First-principles data

| formula | symmetry | method | r2SCAN band gap with spin-orbit coupling [eV] |
|---|---|---|---|
| HfP₂Se₆ | R3 | r2SCAN with spin–orbit coupling | 1.85 |
| K2UTiO6 | Fm-3m | r2SCAN with spin–orbit coupling | 1.82 |
| ordered Hf₀.₅Zr₀.₅Se₀.₅S₂.₅ | Pm | r2SCAN with spin–orbit coupling | 1.26 |
| C8H8INO4S | P-1 | r2SCAN with spin–orbit coupling | 3.63 |